Calculated properties

## Ge(100)-p(2×2) (clean, buckled dimers), surface Ge atom (bonded to 3 Ge, and to C of the adsorbate; 0.5 Å below the adsorbate-free surface's top heavy atom; one of 2 alike) beside intact adsorbed thiophene, coverage 0.78 × 10¹⁴ cm⁻²
r²SCAN on r²SCAN+rVV10 geometries results
Bader charge of Ge (ground state): 0.29 e
Bader charge of Ge (with the core hole, counting its charge): -0.03 e
range of the initial-state Ge 3d5/2 shifts over the like atoms (highest less lowest): 0.17 eV